crystal & symmetry & method & result \\
\hline
orthorhombic Ba2Pd2GaAl & Ibam & r2SCAN+rVV10 & g(EF) 0.64 per eV per atom \\
tetragonal Fe6RhIr & P4/mmm & DFT-r2SCAN & spectral position of the reflectivity minimum 470 nm; dip reflectance 52 % \\